r2SCAN meta-GGA gives the C–Ti complex (CO–TiHf) in ferroelectric orthorhombic hafnium(IV) oxide (in its lowest form at each charge) (remark: not checked against measurements) a lowest principal value of the elastic dipole (positive if it expands the crystal) (charge +2, Fermi level at the valence band top) of -6.0 eV, a middle principal value of the elastic dipole (positive if it expands the crystal) (charge +2, Fermi level at the valence band top) of 0.8 eV and a highest principal value of the elastic dipole (positive if it expands the crystal) (charge +2, Fermi level at the valence band top) of 5.7 eV.